DFT results

With ωB97X-D3(BJ), we obtain for the gas-phase ligand transfer SiH2(CH3)2 + SiH4 → SiH3CH3 + SiH3CH3 a S(TS) − S(separated reactants) at 298 K and 1 bar on the singlet spin surface of -145.8 J/(mol K) and a vibrational zero-point component of Δ‡H on the singlet PES referenced to the separated reactants of 9.9 kJ/mol.
With ωB97X-D3(BJ), we obtain for the metathesis reaction Ti(C2H5)Cl3 + Zn(C2H5)2 → Ti(C2H5)2Cl2 + Zn(C2H5)Cl in the gas phase a S(TS) − S(separated reactants) at 298 K and 1 bar on the singlet spin surface of -210.8 J/(mol K) and a vibrational zero-point component of Δ‡H on the singlet PES referenced to the separated reactants of 6.4 kJ/mol.
With ωB97X-D3(BJ), we obtain for the gas-phase protolysis Si(CH3)3(N(CH3)2) + CH3C(O)OH → Si(CH3)3(OC(CH3)(O)) + HN(CH3)2 a S(TS) − S(separated reactants) at 298 K and 1 bar on the singlet spin surface of -202.6 J/(mol K) and a vibrational zero-point component of Δ‡H on the singlet PES referenced to the separated reactants of 12.0 kJ/mol.
With ωB97X-D3(BJ), we obtain for the gas-phase reaction of the precursor Rh(hfac)(CO) with the co-reactant CH3OH, giving RhH(CH3O)(hfac)(CO) by oxidative addition (hfac: hexafluoroacetylacetonate) a S(TS) − S(separated reactants) at 298 K and 1 bar on the singlet spin surface of -174.2 J/(mol K) and a vibrational zero-point component of Δ‡H on the singlet PES referenced to the separated reactants of -4.6 kJ/mol.
With ωB97X-D3(BJ), we obtain for the metathesis reaction TaH(CH3)3Cl + SiH4 → TaH2(CH3)3 + SiH3Cl in the gas phase a S(TS) − S(separated reactants) at 298 K and 1 bar on the singlet spin surface of -152.4 J/(mol K) and a vibrational zero-point component of Δ‡H on the singlet PES referenced to the separated reactants of 7.6 kJ/mol.
With ωB97X-D3(BJ), we obtain for the gas-phase abstraction Al(N(CH3)2)3 + CH3 → Al(CH3NCH2)(N(CH3)2)2 + CH4 an entropy of activation at 298 K and 1 bar (doublet pathway, from separated reactants) of -124.1 J/(mol K) and a ΔE_ZPE (doublet TS minus separated reactants) of -2.3 kJ/mol.
With ωB97X-D3(BJ), we obtain for the gas-phase abstraction W((CH3)3CN)2(N(CH3)2)2 + H → W(CH3C(CH2)(CH3)N)((CH3)3CN)(N(CH3)2)2 + H2 an entropy of activation at 298 K and 1 bar (doublet pathway, from separated reactants) of -82.6 J/(mol K) and a ΔE_ZPE (doublet TS minus separated reactants) of -6.5 kJ/mol.
With ωB97X-D3(BJ), we obtain for the gas-phase protolysis RuCp2 + CH3C(O)OH → Ru(CH3C(O)O)Cp + CpH a S(TS) − S(separated reactants) at 298 K and 1 bar on the singlet spin surface of -145.6 J/(mol K) and a vibrational zero-point component of Δ‡H on the singlet PES referenced to the separated reactants of -5.3 kJ/mol.
With ωB97X-D3(BJ), we obtain for the gas-phase protolysis TiF4 + CH3C(O)OH → Ti(CH3C(O)O)F3 + HF a S(TS) − S(separated reactants) at 298 K and 1 bar on the singlet spin surface of -160.1 J/(mol K) and a vibrational zero-point component of Δ‡H on the singlet PES referenced to the separated reactants of -0.1 kJ/mol.
With ωB97X-D3(BJ), we obtain for the metathesis reaction RuHCl(CO)3 + SiH4 → RuH2(CO)3 + SiH3Cl in the gas phase a S(TS) − S(separated reactants) at 298 K and 1 bar on the singlet spin surface of -156.8 J/(mol K) and a vibrational zero-point component of Δ‡H on the singlet PES referenced to the separated reactants of 7.6 kJ/mol.
Calculations on the gas-phase abstraction Mo((CH3)3CN)2(N(CH3)2)2 + H → Mo((CH3)3CN)2(CH3NCH2)(N(CH3)2) + H2 with ωB97X-D3(BJ) yield an entropy of activation at 298 K and 1 bar (doublet pathway, from separated reactants) of -99.0 J/(mol K) and a ΔE_ZPE (doublet TS minus separated reactants) of -5.0 kJ/mol.
With ωB97X-D3(BJ), we obtain for the gas-phase oxidative addition CuCp + SiH2Cl2 → Cu(SiH2Cl)CpCl a S(TS) − S(separated reactants) at 298 K and 1 bar on the singlet spin surface of -161.2 J/(mol K) and a vibrational zero-point component of Δ‡H on the singlet PES referenced to the separated reactants of 4.2 kJ/mol.
Calculations on the gas-phase insertion Pt(CH3)3Cp + SiHCl → Pt(SiHClCH3)(CH3)2Cp with ωB97X-D3(BJ) yield a S(TS) − S(separated reactants) at 298 K and 1 bar on the singlet spin surface of -202.1 J/(mol K) and a vibrational zero-point component of Δ‡H on the singlet PES referenced to the separated reactants of 9.6 kJ/mol.
With ωB97X-D3(BJ), we obtain for the reaction of Ta(NH2)2I3 with NH3 to form Ta(NH2)3I2 and HI in the gas phase a S(TS) − S(separated reactants) at 298 K and 1 bar on the singlet spin surface of -152.8 J/(mol K) and a vibrational zero-point component of Δ‡H on the singlet PES referenced to the separated reactants of -9.4 kJ/mol.
Calculations on the vapor-phase conversion of RhF6 to Rh(N(CH3)2)F5 by protonolysis with HN(CH3)2 (byproduct HF) with ωB97X-D3(BJ) yield a quartet-path activation entropy (298 K, 1 bar) relative to the isolated reactants of -125.7 J/(mol K) and a ΔZPE‡, quartet, vs. separated reactants of -8.5 kJ/mol.
With ωB97X-D3(BJ), we obtain for the gas-phase silylation Cu(hfac)(cod) + SiH4 → Cu(SiH3)(cod) + Hhfac (Hhfac: hexafluoroacetylacetone (enol), cod: 1,5-cyclooctadiene, hfac: hexafluoroacetylacetonate) a S(TS) − S(separated reactants) at 298 K and 1 bar on the singlet spin surface of -138.5 J/(mol K) and a vibrational zero-point component of Δ‡H on the singlet PES referenced to the separated reactants of -3.8 kJ/mol.
Calculations on the metathesis reaction SnH3(CH3) + SiH4 → SnH4 + SiH3CH3 in the gas phase with ωB97X-D3(BJ) yield a S(TS) − S(separated reactants) at 298 K and 1 bar on the singlet spin surface of -141.7 J/(mol K) and a vibrational zero-point component of Δ‡H on the singlet PES referenced to the separated reactants of 7.2 kJ/mol.
Calculations on the gas-phase protolysis W(NH2)3Br2 + NH3 → W(NH2)4Br + HBr with ωB97X-D3(BJ) yield an entropy of activation at 298 K and 1 bar (doublet pathway, from separated reactants) of -137.7 J/(mol K) and a ΔE_ZPE (doublet TS minus separated reactants) of -7.6 kJ/mol.
With ωB97X-D3(BJ), we obtain for the gas-phase oxidative addition Rh(EtCp) + HI → RhH(EtCp)I an entropy change from separated reactants to the triplet-path TS at 298 K and 1 bar of -134.1 J/(mol K) and a zero-point component of ΔH‡ for the S = 1 pathway vs. separated reactants of 2.0 kJ/mol.
Calculations on the gas-phase ligand exchange RuOF4 + SiH2I2 → RuOF3I + SiH2FI with ωB97X-D3(BJ) yield a S(TS) − S(separated reactants) at 298 K and 1 bar on the singlet spin surface of -174.5 J/(mol K) and a vibrational zero-point component of Δ‡H on the singlet PES referenced to the separated reactants of 1.3 kJ/mol.
With ωB97X-D3(BJ), we obtain for the reaction of AlH(CH3O)(CH3) with CH3OH to form AlH(CH3O)2 and CH4 in the gas phase a S(TS) − S(separated reactants) at 298 K and 1 bar on the singlet spin surface of -161.3 J/(mol K) and a vibrational zero-point component of Δ‡H on the singlet PES referenced to the separated reactants of -3.5 kJ/mol.
Calculations on the gas-phase oxidative insertion of Ir(cod)(acac) into SiH2Cl2 to form IrH(SiHCl2)(cod)(acac) (acac: acetylacetonate, cod: 1,5-cyclooctadiene) with ωB97X-D3(BJ) yield a S(TS) − S(separated reactants) at 298 K and 1 bar on the singlet spin surface of -184.4 J/(mol K) and a vibrational zero-point component of Δ‡H on the singlet PES referenced to the separated reactants of 3.8 kJ/mol.
Calculations on the gas-phase ligand exchange SnH2Cl2 + SiH4 → SnH3Cl + SiH3Cl with ωB97X-D3(BJ) yield a S(TS) − S(separated reactants) at 298 K and 1 bar on the singlet spin surface of -134.7 J/(mol K) and a vibrational zero-point component of Δ‡H on the singlet PES referenced to the separated reactants of 6.2 kJ/mol.
Calculations on the gas-phase silylation Sc(Me-amd)Cp2 + SiH4 → Sc(Me-amd)(SiH3)Cp + CpH (Me-amd: N,N'-dimethylacetamidinate) with ωB97X-D3(BJ) yield a S(TS) − S(separated reactants) at 298 K and 1 bar on the singlet spin surface of -162.2 J/(mol K) and a vibrational zero-point component of Δ‡H on the singlet PES referenced to the separated reactants of 4.4 kJ/mol.
Calculations on the metathesis reaction TiI4 + GeH4 → TiHI3 + GeH3I in the gas phase with ωB97X-D3(BJ) yield a S(TS) − S(separated reactants) at 298 K and 1 bar on the singlet spin surface of -122.9 J/(mol K) and a vibrational zero-point component of Δ‡H on the singlet PES referenced to the separated reactants of 1.7 kJ/mol.
With ωB97X-D3(BJ), we obtain for the gas-phase abstraction GeCl2 + SiCl3 → GeCl + SiCl4 an entropy of activation at 298 K and 1 bar (doublet pathway, from separated reactants) of -175.5 J/(mol K) and a ΔE_ZPE (doublet TS minus separated reactants) of 3.2 kJ/mol.
With PBE0-D3(BJ), we obtain for the gas-phase reaction SnH3Ph → SnH2 + C6H6 (remark: not checked against measurements) a ΔS^‡ for one step at 298 K, 1 bar of 0 J/(mol K).
With ωB97X-D3(BJ), we obtain for the gas-phase reaction Hf(MeCp)2(CH3)2 + cyclo[NHSiH2NHSiH2] → Hf(NHSiH2NHSiH2(cyclo[C(CH3)CHCHCHCH]))(MeCp)(CH3)2 (second reactant: a molecular model of a silazane ring of two Si; surface modeled: silicon nitride) (remark: a structure keeps a stray imaginary mode) a S(TS) − S(separated reactants) at 298 K and 1 bar on the singlet spin surface of -204.0 J/(mol K) and a vibrational zero-point component of Δ‡H on the singlet PES referenced to the separated reactants of 6.5 kJ/mol.
With ωB97X-D3(BJ), we obtain for the gas-phase addition Rh(Me-amd)(CO)2 + SiH2Cl2 = Rh(Me-amd)(SiH2Cl)Cl(CO)2 (Me-amd: N,N'-dimethylacetamidinate) a S(TS) − S(separated reactants) at 298 K and 1 bar on the singlet spin surface of -190.6 J/(mol K) and a vibrational zero-point component of Δ‡H on the singlet PES referenced to the separated reactants of 3.3 kJ/mol.
Calculations on the gas-phase oxidative addition WCp2 + H2S → WHCp2(SH) with ωB97X-D3(BJ) yield an entropy change from separated reactants to the triplet-path TS at 298 K and 1 bar of -135.8 J/(mol K) and a zero-point component of ΔH‡ for the S = 1 pathway vs. separated reactants of 1.3 kJ/mol.
Calculations on the gas-phase reaction Mo(MeCp)(CO)(NO) + Si(OH)(CH3)(OSiH3)2 → MoH(OSi(CH3)(OSiH3)2)(MeCp)(CO)(NO) (second reactant: a molecular model of a silanol beside a methyl; surface modeled: a low-k organosilicate) with ωB97X-D3(BJ) yield a S(TS) − S(separated reactants) at 298 K and 1 bar on the singlet spin surface of -220.9 J/(mol K) and a vibrational zero-point component of Δ‡H on the singlet PES referenced to the separated reactants of -5.3 kJ/mol.
With ωB97X-D3(BJ), we obtain for the gas-phase abstraction Ru(cod)(CO)3 + CH3 → Ru(cyclo[CH2CH2CHCHCH2CHCHCH])(CO)3 + CH4 (cod: 1,5-cyclooctadiene) an entropy of activation at 298 K and 1 bar (doublet pathway, from separated reactants) of -133.2 J/(mol K) and a ΔE_ZPE (doublet TS minus separated reactants) of -3.9 kJ/mol.